* TaNbMoB6 (P-6m2): r²SCAN density 8.86 g/cm³, cohesive energy 6.93 eV/atom, states at Fermi level 0.32 per eV per atom
* A15 V3Rh: r²SCAN calculated band gap 0.00 eV; vs experimental value: band gap 0 eV (A15, a metal, no gap)
* SrMgTiO4 (I-4): r2SCANh magnetic moment 0.00 μB per atom
* KTaSe3 (P21/c): r²SCAN density 5.29 g/cm³, energy above competing phases -17 meV/atom, cohesive energy 4.39 eV/atom
* h-LiMnBO3: r²SCAN calculated band gap 2.60 eV
* Ti2Al3B4 (P3m1): r²SCAN formation energy -0.64 eV per atom
* Pb2OF2 (P42/mcm): HSE06 calculated least direct gap 3.95 eV
* Cs2AuI (R-3m): PBE magnetic moment 0.00 μB per atom
* Ba2SnS4 (Ama2): PBE magnetic moment 0.00 μB per atom
* NaGaSn5 (C2): r²SCAN formation energy -0.09 eV per atom
* YB6C2 (Cmmm): r²SCAN volume 9.9 Å³ per atom
* LaCuSb2 (P4/nmm), no spin: r²SCAN volume 25.1 Å³ per atom
* cubic BaF2: r²SCAN shear modulus 26 GPa, Young's modulus 67 GPa; vs experimental value: shear modulus 25.5 GPa (298 K, Hill average of single-crystal elastic constants, ultrasonic), Young's modulus 65 GPa
* Zn2InAlO5 (P63mc): r²SCAN formation energy -2.14 eV per atom
* Sr2CaCd (P-4m2): r²SCAN volume 41.4 Å³ per atom
* SrMn2Bi2 (I4/mmm): r2SCAN+rVV10 calculated band gap 0.31 eV
* BaTa2Se3S (Cmm2): r2SCAN+rVV10 shear modulus 37 GPa, Young's modulus 94 GPa
* K3LaBi2 (P21/m): r2SCAN+rVV10 volume 39.2 Å³ per atom
* Nb2AsN (P63/mmc): PBE shear modulus 77 GPa, Young's modulus 206 GPa
* TaNbCo4In2 (P4/mmm): r²SCAN formation energy -0.14 eV per atom
* Zr5Ga3Ge (P63/mcm): PBEsol formation energy -0.66 eV per atom
* NpZn2 (P6/mmm): r²SCAN magnetic moment 0.00 μB per atom
* MgZr (P-6m2): r²SCAN volume 22.3 Å³ per atom
* Tl3BiTe3 (Cc): r2SCAN+rVV10 magnetic moment 0.00 μB per atom